Computed values

Crystal & Symmetry & Case & Method & Conduction band minimum below the vacuum level [eV] \\
\hline
GaAlO3(0001) & R-3 & 13.3 Å film & HSE06@PBE & 2.37 \\
LiBiBr4 & C2/m & sheet, 2 layers & PBE+D3(BJ) & 4.45 \\